Simulation summary

| formula | symmetry | case | method | remark | result |
|---|---|---|---|---|---|
| NiCl2(10-14) with one added NiCl2 unit | - | reaction Ni(PEt3)2* + 2 Cl* → NiCl2(PEt3)2(g) at the added Ni atom (originally bonded to 4 Cl), cell area 1.44 nm² | r²SCAN+rVV10 | not checked against measurements; another spin state is close in energy | ΔE_des of the etch product 1.94 eV |
| clean Si(100)-p(2×2) with buckled dimers | - | band of the bend of CH bonded to two C and Hf (the 5th highest in wavenumber of 6 such; 2 modes per cell) at the reacting site after the step HfCp(NMe2)3 → Hf(C5H5)(NMe2)2* + NMe2*, simulation cell of 1.2 nm² | r²SCAN+rVV10 | the product may have lower forms | intensity-weighted harmonic frequency ΣI_iω_i/ΣI_i 935 cm^-1; harmonic vibrational frequency upon H-to-D isotopic substitution 738 cm^-1 |
| GaN | P63mc | ordered alloy with B substituting for 1 of 8 Ga atoms, wurtzite-type, uncharged Ga7BN8 cell in space group P3m1, [0001] tensile loading with all other stresses relaxed to zero | r2SCAN meta-GGA | - | transverse strain perpendicular to the loading direction and to [2-1-10] at 1% tensile strain -0.2 %; transverse strain perpendicular to the loading direction and to [2-1-10] at 2.5% tensile strain -0.4 %; transverse strain perpendicular to the loading direction and to [2-1-10] at 5% tensile strain -0.8 %; transverse strain perpendicular to the loading direction and to [2-1-10] at 6.2% tensile strain -1.0 %; transverse strain perpendicular to the loading direction and to [2-1-10] at 7.5% tensile strain -1.1 %; transverse strain perpendicular to the loading direction and to [2-1-10] at 8.1% tensile strain -1.2 % |
| wurtzite ZnO | P63mc | N-S pair (N_O–S_O), charge 0, spin 1/2, about Cs symmetry, nucleus: O with 4 Zn at 1.97 to 1.99 Å, 3.13 Å from the atom with the most spin, mean of 2 alike | r²SCAN on HSE06 geometries | - | ¹⁷O quadrupole coupling constant -0.22 MHz; spin density integrated over the atom's Voronoi cell 0.031 electrons |
| amorphous indium-gallium oxide (1:5 In:Ga) | - | O atom (bonded to 1 In and 2 Ga; 3.49 Å from the defect) at interstitial H (charge +1; as a hydroxyl; nearest metals Ga at 2.4 Å, Ga at 2.5 Å, Ga at 2.7 Å, Ga at 2.7 Å and In at 3.5 Å) | r2SCAN meta-GGA | not checked against measurements; a learned potential made the glass; includes a lasting rearrangement of the glass; without the cell's charged background, about 0.2 eV higher per unit of positive charge; with the core hole its sign may differ | ΔEB(O 1s, initial state) with respect to the pristine-film O average -0.42 eV; initial-state O 1s core-level binding energy shift relative to the same atom in the defect-free structure -0.04 eV |
| α-quartz SiO2(0001) slab with a geminal hydroxyl coverage of 9.7 OH/nm² | - | ordered monolayer of the aminosilane C15H36N2Si (O-H* + R-SiMe2(NMe2) → O-SiMe2R* + HNMe2, R = 11-aminoundecyl), Γ = 2.44 molecules nm⁻², 2/cell | rev-vdW-DF2 | - | gauche defect count of the molecular tails 0 per cell; average number of bonds formed with the substrate 1 per molecule; avg. bond length, adsorbate Si to substrate O 1.70 Å |
| O vacancy near the interface of SiO2 on Si3N4 (model 2) | - | 5.4 Å from interface 1 in a-SiO2, coordinated by 2 Si | HISS | one site in one model; the carrier is trapped on other atoms nearby; its rebonding leaves an atom further out short of a bond; the same calculation in HSE06 missed its lab check | defect effective U parameter centered on charge state +1 -0.88 eV |
| cubic Y2O3 | Ia-3 | F-N pair (F_O–N_O), charge -1, spin 1/2, about C1 symmetry, nucleus: O with 4 Y at 2.21 to 2.30 Å, 4.56 Å from the atom with the most spin | PBEsol on HSE06 geometries | this charge is never the stable one | Fermi contact hyperfine coupling a_iso of ¹⁷O -13.8 MHz; ¹⁷O anisotropic hfi parameter (A∥ − a)/2 -2.89 MHz; spin density integrated over the atom's Voronoi cell 0.060 electrons |
| the gas-phase protolysis Al(C2H5)(OH)2 + H2O → Al(OH)3 + C2H6 | - | - | transition-state theory with Eckart tunneling on CCSD(T)//ωB97X-D3(BJ) | the same calculation in ωB97M-V missed its lab check on rates | log10 k_HPL at 100 °C (k in cm³/molecule/s) -13.7; log10 k_HPL at 200 °C (k in cm³/molecule/s) -13.6; log10 k_HPL at 300 °C (k in cm³/molecule/s) -13.5; log10 k_HPL at 400 °C (k in cm³/molecule/s) -13.4 |
| Mo2C | Pbcn | ζ-Fe2N structure, a < c < b, shear along [001] on (100), remaining stresses relaxed to zero | r2SCAN meta-GGA | not checked against measurements | engineering shear strain γm corresponding to the stress maximum 17.5 % |
| clean (101) face of TiO2 in the anatase structure | - | surface Ti atom (bonded to 5 O, and to S of the adsorbate; 0.7 Å below the adsorbate-free surface's top heavy atom) beside intact adsorbed EtSH, surface coverage 0.86 nm⁻² | PBEsol ΔSCF on r²SCAN+rVV10 geometries | its lab check passed, but had no case like this; less sure for a transition metal in a compound | titanium 2p3/2 core-electron binding energy shift (ΔCEBE) from the same level in the substrate -0.10 eV |
| baddeleyite (ZrO2) | - | Ge-N pair (Ge_Zr–N_O), charge 0, spin 1/2, on the O site with 3 Zr at a mean 2.09 Å, about C1 symmetry, nucleus: Zr with 6 O at 2.05 to 2.31 Å and 1 N at 2.25 Å, 2.25 Å from the atom with the most spin | r²SCAN on HSE06 geometries | this charge is never the stable one; the isotropic part is numerically unsure by about 3 MHz; the isotropic part lacks core polarization; in a test radical the isotropic part was over 25% off the all-electron value | isotropic component of the ⁹¹Zr hyperfine tensor 14.5 MHz |
| Si3Ge:V (P-4m2, [V] = 7.5×10²⁰ cm⁻³, 2.08% of Si sites) | - | ordered-alloy crystal, periodically repeated neutral dopant, C2v site next to 2 Si and 2 Ge, fixed undoped r2SCAN cell, no spin–orbit coupling | TASK on r²SCAN geometries | not checked against measurements; another form is close in energy, and other methods may prefer it | calculated centre of gravity of the majority-spin impurity band in the band gap above the top of the valence band 0.15 eV; calculated minimum energy E_min of the impurity-derived majority-spin gap states (vs. VBM) 0.05 eV; calculated highest energy of the dopant-induced gap band in the majority spin channel with respect to the VBM 0.22 eV; filling fraction of the dopant-induced majority-spin band in the gap 7 %; V-projected weight of the in-gap impurity band (majority spin) 85 %; projection of the spin-up (majority) in-gap impurity band onto the atoms adjacent to V 3 % |
| zircon-type HfSiO4 | - | F replacing O (F_O), μ_tot(q = 0) = 1 μB, μ_tot(q = -1) = 0 μB | HISS | one charge is never the lowest (negative U); such values missed their lab check | emission linewidth at 0 K for hole capture by the -1 charge state 0.78 eV |
| surface obtained by adding 5.3 Cl atoms per nm² to bare Ru(0001) | - | recoil ejection of RuCl from the surface, kick along the outward normal to the group fragment of 1 Ru and 1 Cl as a whole with ligands that it shared with its neighbours, which has 9 Ru-Ru and 2 Cl-Ru bonds to the surface and whose Ru lies 1.96 Å below the highest atom, 0.76 nm² cell at 0 K | r²SCAN molecular dynamics | not checked against measurements | outward kinetic energy left to the fragment of 1 Ru and 1 Cl once it has escaped (estimated after a recoil of 9.321 eV) 0.25 eV; outward kinetic energy left to the fragment of 1 Ru and 1 Cl once it has escaped (estimated after a recoil of 12.16 eV) 3.31 eV |
| hydroxylated bixbyite In2O3(111), with 3.4 bridging OH per nm² | - | surface O atom (bonded to 3 In, and to In of the adsorbate; 0.4 Å below the adsorbate-free surface's top heavy atom) beside the adsorbed product of the step O-H* + InMe3 → O-InMe2* + CH4, coverage 0.56 per nm² | PBEsol ΔSCF on r²SCAN+rVV10 geometries | its lab check passed, but had no case like this; the product may have lower forms | O 1s core ionization energy (relative to the vacuum level of the surface with no adsorbate, calibrated using one experimental peak) 534.20 eV; oxygen 1s core-electron binding energy shift (ΔCEBE) from the same level in the substrate 0.14 eV |
| a-InGaZnO4 terminated by OH at an areal density of 6.9 nm⁻² | - | band of the bend of OH bonded to two Zn (mixed with the Mo-O stretch of O bonded to Ga and Mo; one mode per cell) at the reacting site before the step O-H* + O-MoO2Cl* → (O)2MoO2* + HCl (earlier: MoO2Cl2 binds at O-H and loses Cl as HCl), simulation cell of 1.2 nm² | r²SCAN+rVV10 | such values missed their lab check in r2SCAN+rVV10; one small patch, and a learned potential made the glass | harmonic vibrational wavenumber ν̃ 819 cm^-1; harmonic vibrational frequency upon H-to-D isotopic substitution 616 cm^-1 |
| ZrSe2(1L)/Al2Se3(1L) stack (polar Al2Se3, α-In2Se3 prototype) | - | 1×1 stacked on 1×1, lattice mismatch accommodated by straining the polar layer, polarized away from ZrSe2 with its sixfold-coordinated side in contact | HSE06 on r²SCAN+rVV10 geometries | not checked against measurements | calculated energy gap 1.18 eV |
| the reaction MoO2I2* → MoO2I* + I* on Si-terminated Mo5Si3(110) | - | - | harmonic transition-state theory on optB88-vdW//rev-vdW-DF2 | the same calculation in rev-vdW-DF2 missed its lab check on barriers; close to its periodic image, so may depend on the cell's size; it probably has a faster way to split; no saddle, as the path falls straight to the products | log10 of the forward rate constant in s⁻¹ at 200 °C 9.5; log10 of the forward rate constant in s⁻¹ at 300 °C 9.9; log10 of the forward rate constant in s⁻¹ at 400 °C 10.2; log10 of the backward rate constant in site⁻¹ s⁻¹ at 300 °C and unit coverages 3.8; common logarithm of the reaction probability per molecule striking the surface from the gas at 300 °C 0.0 |
| amorphous indium-zinc oxide (1:2 In:Zn) | - | O atom (neighbours Zn at 1.93 Å (which has 4 O), Zn at 1.96 Å (4 O), In at 2.17 Å (6 O), In at 2.35 Å (6 O)), quenched structure 3, no defects, broadening of 1 eV, energy axis shifted so the ZnO peak matches experiment | r²SCAN with half a core hole | such values missed their lab check; a learned potential made the glass | leading-edge position of the O K-edge XAS at σ_abs = 0.25 Mb 531.30 eV; spectral centroid Ec of the oxygen K-edge absorption in the range 528 to 548 eV 538.74 eV; location of the 1st of 4 maxima in the O K-edge absorption cross-section 533.5 eV; E_peak (O K-edge XAS, 2nd of 4 peaks) 536.6 eV; energy of the 3rd of 4 peaks in the O K-edge XAS spectrum 538.2 eV; energy of the 4th of 4 peaks in the oxygen K-edge X-ray absorption spectrum 543.1 eV |
| gas-phase protonolysis SiH3N(CH3)2 + H2O2 → SiH2(N(CH3)2)(OOH) + H2 | - | - | PBE0-D3(BJ)//ωB97X-D3(BJ) | the same calculation in ωB97M-V missed its lab check on activation energies | ΔH‡(298 K) relative to separated reactants on the singlet surface 118.4 kJ/mol |
| second transition state in the aqueous cleavage of the Si-H bond of Si(OSiH3)(SiH3)2-H (a cluster model of silicon's native oxide) by F⁻ with NH4⁺ | - | 3 further explicit waters, etchant at 1 mol/L, its parts already together, associative path; at this point: Si-H breaks and H transfer | ωB97M-V/SMD//B3LYP-D4 | - | Wiberg bond order (WBO) of the silicon–hydrogen bond to the leaving group 0.22; net atomic charge of the silicon centre from intrinsic atomic orbitals 1.01 e; IAO partial charge of the leaving hydrogen atom -0.27 e |
| orthorhombic Hf0.5Zr0.5O2(100) slab supported on non-crystalline SiO2 | - | O atom (bonded to 2 Zr at 2.08 to 2.41 Å and 2 Hf at 2.16 to 2.30 Å; 2.3 Å from the defect's centre; 5.2 Å into the orthorhombic Hf0.5Zr0.5O2 from the interface) at an O vacancy (charge +2; 4.5 Å into the orthorhombic Hf0.5Zr0.5O2 from the interface) in a stack | PBEsol ΔSCF on HSE06 geometries | atoms' shifts narrowly missed their lab check; one small model of the interface; the alloy is an ordered stand-in; includes a wider rearrangement of the stack | O 1s core-level binding-energy shift relative to the mean line inside the defect-free orthorhombic Hf0.5Zr0.5O2 0.76 eV; initial-state part of the O 1s shift relative to the mean line inside the orthorhombic Hf0.5Zr0.5O2 without the defect 0.83 eV; core-hole screening contribution to the O 1s BE shift, referenced to the average over interior sites of defect-free o-Hf0.5Zr0.5O2 -0.07 eV |
| fourth transition state (TS4) of HF2⁻ attack on the Si-Ge bond of the SiGe model cluster SiH2(GeH3)-GeH3 in water | - | 4 further explicit waters, etchant at 1 mol/L, associative path; at this point: H transfer | ωB97M-V/SMD//B3LYP-D4 | - | net atomic charge of the silicon centre from intrinsic atomic orbitals 0.99 e; IAO partial charge of the leaving germanium atom -0.19 e |